First-principles data

FeVO2(OH)2 (Pm) / r²SCAN+U / formation energy -1.7 eV/atom
SrCu2Sn2Bi4 (P2/m) / r²SCAN / magnetic moment 0.0 μB/atom
Mn2InTiTe5 (P4/mmm) / r²SCAN+rVV10 / density 6.07 g/cm³ / energy above competing phases 323 meV/atom / cohesive energy 3.30 eV/atom / states at Fermi level 0.45 per eV per atom
Fe3InO6 (Ia-3) / r²SCAN+U / bulk modulus 197 GPa